First-principles data

We ran DFT (PBEsol) on the monoclinic Sn3GeSi2 (010) surface in Cm, monoclinic (4.2 Å film, hydrogen-capped) and found that its ionization potential is 4.91 eV. When the tetragonal Cd5SSe4 (100) surface in I-4, tetragonal (19.1 Å film) is calculated with r2SCAN+D3(BJ)-ATM, the ionization potential is 5.80 eV. When the orthorhombic KSnH (100) surface in Ama2, orthorhombic (9.3 Å film) is calculated with TASK, the ionization potential is 2.90 eV. We ran HISS on the tetragonal La2Pd2O5 (101) surface in P4_2/m, tetragonal (8.5 Å film) and found that its ionization potential is 5.86 eV.